Simulation summary

PtBe2Br8 [C2/m] by r2SCAN+rVV10 -> mean Bader charge on beryllium atoms 1.68 e, mean Bader charge on platinum atoms 0.62 e, mean Bader charge on bromine atoms -0.50 e
Hg2TlRbF8 [P2/m] by DFT (r2SCAN) -> mean Bader charge on rubidium atoms 0.91 e, mean Bader charge on thallium atoms 1.93 e, mean Bader charge on mercury atoms 1.33 e, mean Bader charge on fluorine atoms -0.69 e
Y7BBr12 [R-3] by r2SCAN+rVV10 -> mean Bader charge on yttrium atoms 1.73 e, mean Bader charge on boron atoms -2.81 e, mean Bader charge on bromine atoms -0.78 e
Ta3TiMg4N8 [R-3m] by DFT (r2SCAN) -> mean Bader charge on magnesium atoms 1.73 e, mean Bader charge on titanium atoms 1.92 e, mean Bader charge on tantalum atoms 2.33 e, mean Bader charge on nitrogen atoms -1.98 e